Computed values

cubic Ru3Ge4As3 in Im-3m, cubic by r2SCAN+rVV10 → total magnetic moment per atom 0.0 μB per atom
Cu2BeSiTe4 in I-42m by r2SCAN+rVV10 → total magnetic moment per atom 0.0 μB per atom